At the r2SCAN+rVV10 level, orthorhombic Br<sub>4</sub>CdIn<sub>2</sub> in Pbam shows a m*<sub>DOS</sub> (electrons) of 1.2 m0, a N<sub>c</sub> at 300 K of 3.2e+19 cm⁻³, an energy difference between the first and second conduction bands of 0.00 eV, an effective mass of holes of 0.84 m0, a density of states effective mass of holes of 1.3 m0 and an effective density of states for holes at T = 300 K of 3.9e+19 cm⁻³.